Computed values

Within hybrid DFT (HSE06), substitutional yttrium on the lead site (YPb) in orthorhombic perovskite PZO (No. 55) (4h lattice site, first shell of 8 O atoms, mean neighbour separation 2.73 Å) (remark: the carriers may be the host's own; this method missed its lab check) is found to have a highest stable charge of 1 e.

Within r²SCAN with HSE06 band edges, interstitial Si in GaAl7N8 (Cm) (an ordered alloy) (remark: a lower state may be missing) is found to have a highest stable charge of 4 e and a lowest stable charge of -2 e.

Within DD-RSH-CAM, Er on W's site in 2H-WS2 (P63/mmc) (remark: this method missed its lab check) is found to have a highest stable charge of 0.00 e.

Within DD-RSH-CAM, As on Nb's site in ferroelectric LiNbO3 (R3c) (remark: the carriers may be the host's own; a charge may not be stable) is found to have a highest stable charge of 4 e.

Within DD-RSH-CAM, substitutional sodium on the hafnium site (NaHf) in monoclinic hafnia (No. 14) is found to have a highest stable charge of 1 e and a lowest stable charge of -3 e.

Within DD-RSH-CAM, the boron interstitial (B_i) in romarchite (tin monoxide) (remark: a lower state may be missing; this method missed its lab check) is found to have a highest stable charge of 1 e and a lowest stable charge of 0.00 e.

Substitutional selenium on the phosphorus site (SeP) in zinc-blende indium phosphide (No. 216) was studied in r²SCAN+rVV10 with HSE06 band edges (remark: this method missed its lab check), where its highest stable charge equals 1 e and its lowest stable charge equals 0.00 e.

Within hybrid DFT (HSE06), substitutional indium on the zinc site (InZn) in inverse spinel zinc orthostannate (No. 91) (lattice site of multiplicity 4 and Wyckoff letter a, bonded to 6 O, bond lengths averaging 2.13 Å) (remark: a further charge may be stable; this method missed its lab check) is found to have a highest stable charge of 1 e and a lowest stable charge of 0.00 e.

The aluminum interstitial (Al_i) in low quartz (silica) was studied in DD-RSH-CAM (remark: a lower state may be missing; a further charge may be stable; this method missed its lab check), where its highest stable charge equals 3 e.

Within DD-RSH-CAM, interstitial B in HfZrO4 (P-1) (an ordered alloy) (remark: a lower state may be missing; this method missed its lab check) is found to have a highest stable charge of 3 e and a lowest stable charge of -1 e.

Within hybrid DFT (HSE06), Cl on O's site in ZrO2 (P42/nmc) (remark: this method missed its lab check) is found to have a highest stable charge of 1 e and a lowest stable charge of -1 e.

Within hybrid DFT (HSE06), interstitial C in wurtzite GaN (P63mc) (remark: a lower state may be missing; this method missed its lab check) is found to have a highest stable charge of 4 e and a lowest stable charge of -1 e.